## Ba$_{2}$H$_{3}$I (P-3m1), (11-20) facet, 11.1 Å thick film
HLE16 results
calculated E$_{g}$: 3.27 eV

## Mg$_{3}$Pd, slab cut parallel to the (11-20) plane, roughly 12 angstroms thick
rev-vdW-DF2 results
calculated E$_{g}$: 0.00 eV

## Al$_{2}$NiTa (P4/mmm)
PBEsol results
calculated E$_{g}$: 0.00 eV

## CuPtZr$_{4}$ (P2/m)
GAM results
calculated E$_{g}$: 0.00 eV

## Bi$_{2}$O$_{6}$SrZr (R3)
MS2 results
calculated E$_{g}$: 3.15 eV

## NiRh$_{5}$ (P4/mmm), (1 1 0) facet, 7.5 Å thick film
PBEsol results
calculated E$_{g}$: 0.00 eV

## PRuSe (P2$_{1}$/c), (0 1 0) facet, 11.8 Å thick film
LDA results
calculated E$_{g}$: 0.00 eV

## Cd$_{3}$Mg$_{2}$STe$_{4}$ (R3m), (11-20) facet, 6.7 Å thick film
HSE06 results
calculated E$_{g}$: 2.64 eV